Computed values

A pair made of carbon on a lattice site and a chlorine interstitial defect in diamond cubic Si (most favourable atomic arrangement for each defect charge) was studied in HSE06 hybrid DFT, where its P_min (q = +1, EF at VBM), lowest principal value of the elastic dipole tensor Pij (P > 0 for expansion) equals -10.5 eV, its P2 (principal elastic dipole components ordered P1 ≤ P2 ≤ P3, positive = expansive), q = +1, EF = E_VBM equals -9.6 eV and its elastic dipole tensor, max. principal value (q = +1, EF at VBM, > 0 for expansion) equals 11.7 eV.
The reaction HBr(g) → Br(surface) + 1/2 H2(g) on initially bare NiAl(110), after adsorbing 1.1 Br per nm² (0.92 nm² cell) was studied in rev-vdW-DF2//r2SCAN+rVV10 (remark: r2SCAN+rVV10 missed its lab check), where its avg. reaction energy, zero to current coverage equals -1.24 eV.
The reaction N-H* + TaCl5 → N-TaCl4* + HCl on NH2/NH-terminated amorphous Si3N4 (4.3 NH2/nm², 4.3 NH/nm²) (1.16 nm² surface unit cell) was studied in r2SCAN+rVV10 (remark: not checked against measurements; its edge-sharing tetrahedra may be unusually reactive; one patch of a glass that a learned potential made; the slab has a lower form), where its reaction energy between isolated reactants and isolated products equals -0.70 eV.
Within r2SCAN + T-matrix and Boltzmann transport, a lanthanum substitutional on gallium in monoclinic Ga2O3 (octahedral Ga position, charge q = 0, defect density 1e20 cm⁻³) (remark: this method missed its lab check) is found to have an average inverse phonon lifetime due to defects at 1.5 THz of 98 ns⁻¹, an average inverse phonon lifetime due to defects at 2 THz of 34 ns⁻¹, an average inverse phonon lifetime due to defects at 3 THz of 110 ns⁻¹, an average inverse phonon lifetime due to defects at 4 THz of 85 ns⁻¹ and an average inverse phonon lifetime due to defects at 6 THz of 86 ns⁻¹.